Calculated properties

exchange reaction Ti(CH$_{3}$)I$_{3}$(g) + Al(CH$_{3}$)$_{3}$(g) → Ti(CH$_{3}$)$_{2}$I$_{2}$(g) + Al(CH$_{3}$)$_{2}$I(g) by PW6B95-D3(BJ)//ωB97X-D3(BJ) (remark: not checked against measurements) → ΔH of reaction at 298 K 10.6 kJ mol⁻¹
monoclinic HfO2 in P21/c, Br on O's site, charge 0, spin 1/2, on the O site with 3 Hf at a mean 2.08 Å, about C1 symmetry, nucleus: Hf with 7 O at 2.05 to 2.24 Å, 3.47 Å from the atom with the most spin by r2SCAN on HSE06 geometries → spin-up minus spin-down electron count in the atom's Voronoi cell 0.013 electrons
gaseous SeMe(tBu), name: (tert-butyl)(methyl)selenium by ωB97M-V//ωB97X-D3(BJ) → cation relaxation energy (E$_{relaxed}$ − E$_{neutral}$ geometry) -0.07 eV
tetragonal SrTiO$_{3}$ in I4/mcm, #140, vanadium on the Ti site, N↑ − N↓ equivalent to 1 μB at q = 0 and 2 μB at q = -1 by hybrid DFT (HSE06) (remark: depends on the cell's size; may include a distortion of the host itself) → (0/−) thermodynamic transition level above the valence band edge 2.55 eV, (0/−) thermodynamic transition level below the conduction band edge 0.80 eV
chlorine at the (20-21)[1-210] symmetric tilt grain boundary in hcp ruthenium, one segregated atom for every 0.72 nm² of boundary by DFT (r2SCAN) (remark: this method missed its lab check) → segregation energy at the preferred site with respect to the substitutional position in bulk Ru (negative = exothermic) -1.48 eV
beta-Ga2O3 in C2/m, vacancy of O next to a vacancy of O, charge +1, spin 1/2, on the O site with 3 Ga at a mean 1.91 Å and the O site with 3 Ga at a mean 1.87 Å, about C1 symmetry, nucleus: Ga with 4 O at 1.83 to 1.91 Å, 5.79 Å from the atom with the most spin by PBEsol on HSE06 geometries (remark: this charge is never the stable one) → ⁶⁹Ga nuclear quadrupole coupling eQV_zz/h 21.9 MHz, spin-up minus spin-down electron count in the atom's Voronoi cell 0.006 electrons
N dangling bond (backed by three Ga) near the interface of Al$_{2}$SiO$_{5}$ on GaN(0001), 1.0 Å into the GaN from interface 2, the N face, (000-1), of GaN against Al2SiO5, total charge 0, reaction: N-H + H′2 → N-H′ + HH′ by hybrid DFT (HSE06) (remark: one path at one site in one model; not checked against measurements) → ΔE‡ (forward) 2.18 eV, backward barrier 2.18 eV, energy of the final state relative to the initial state 0.00 eV
CH2N adsorbed on Si-terminated Mo3Si(110) precovered with 11.8 N per nm², 1.35 nm² cell by r2SCAN+rVV10//rev-vdW-DF2 (remark: the same calculation in rev-vdW-DF2 missed its lab check on clean surfaces; the surface itself rearranges; the layer rearranges into a higher form than its reference, and a lower one may exist; the layer has a lower arrangement that the search missed; may include a further rebuilding of the surface) → formation energy referenced to gas-phase CH$_{4}$, NH$_{3}$ and H$_{2}$ 1.03 eV, adsorption energy relative to that on the clean surface (positive = destabilized) -0.23 eV
InGaZnO$_{4}$ in the amorphous phase, Ga atom (neighbours O at 1.83, 1.89 and 1.94 Å; nearest metal Zn at 2.87 Å; 1.92 Å from the defect) with the most spin in its sphere at an O vacancy holding one H (charge 0; as H on metal; the missing O was bonded to 1 Ga and 2 Zn; nearest metals Ga at 1.9 Å, Zn at 1.9 Å, Zn at 2.2 Å, Zn at 3.4 Å and Ga at 3.8 Å) by DFT (r2SCAN) (remark: not checked against measurements; a learned potential made the glass; it may ionize in a larger cell; this method's Ga and In couplings were 30 to 70% too small in two measured radicals; the isotropic part lacks core polarization; this form is never the stable one in HSE06) → Fermi contact term of the ⁶⁹Ga nucleus 3436 MHz, smallest-magnitude principal value of the ⁶⁹Ga hyperfine tensor 3372 MHz, ⁶⁹Ga hyperfine tensor eigenvalue of second-largest magnitude 3374 MHz, ⁶⁹Ga HFC tensor principal value of greatest magnitude 3563 MHz
zincblende GaP, H$_{\mathrm{i}}$–Zn$_{\mathrm{Ga}}$ pair, charge -1, spin 1/2, about Cs symmetry, nucleus: P with 1 H at 1.51 Å, 3 Ga at 2.34 to 2.58 Å and 1 Zn at 2.42 Å, 2.58 Å from the atom with the most spin by r2SCAN on HSE06 geometries (remark: this charge is never the stable one; the isotropic part lacks core polarization) → isotropic ³¹P hyperfine coupling constant 361 MHz, b(³¹P) (A∥ = a + 2b) -23.5 MHz
hexagonal GaN, P$_{\mathrm{N}}$–F$_{\mathrm{N}}$ pair, charge +1, spin 1/2, about C1 symmetry, nucleus: Ga with 4 N at 1.94 to 1.95 Å, 3.14 Å from the atom with the most spin by r2SCAN on HSE06 geometries (remark: this charge is never the stable one; the isotropic part lacks core polarization; in a test radical the isotropic part was over 25% off the all-electron value) → isotropic hf interaction constant a of ⁶⁹Ga 54.7 MHz, anisotropic part (A∥ − a$_{iso}$)/2 of the ⁶⁹Ga hyperfine interaction 3.36 MHz
hexagonal WC in P-6m2, #187, WC-type phase, hydrostatically compressed to 4 GPa, then stretched along [0001], other stresses kept at their preload values, stress and strain measured from the preloaded state by DFT (r2SCAN) → transverse strain along [2-1-10] at 1% tensile strain -0.2 %, transverse strain along [2-1-10] at 2.5% tensile strain -0.4 %, transverse strain along [2-1-10] at 5% tensile strain -0.8 %, transverse strain along [2-1-10] at 7.5% tensile strain -1.2 %, transverse strain along [2-1-10] at 10% tensile strain -1.6 %, transverse strain along [2-1-10] at 12.5% tensile strain -1.9 %